First-principles data

In$_2$GaAlO$_6$ (indium gallium aluminum oxide) (P-6m2), (11-20)-plane biaxial strain: -2% / MACE-MPA-0 (machine-learned potential) / E<sub>strain</sub>: 7.346 meV per atom / mean in-plane normal stress in the tension-positive convention: -5.035 GPa
Ba2PbHfO6 (Fm-3m), on the lattice of Ba2PbTiO6 / PBEsol (remark: doubtful) / reciprocal of the direction-averaged inverse hole effective mass: 0.660 m0
SnSi11 (Cm), +3% biaxial strain in the (001) plane / rSCAN / calculated direct gap E<sub>g</sub>,dir: 0.469 eV
AuGeLi<sub>2</sub> (F-43m) / PBEsol / formation enthalpy: -0.51 eV per atom